vdW-DF3-opt1 gives HfRhPtGa (space group I-4m2) an E_f of -0.93 eV/atom.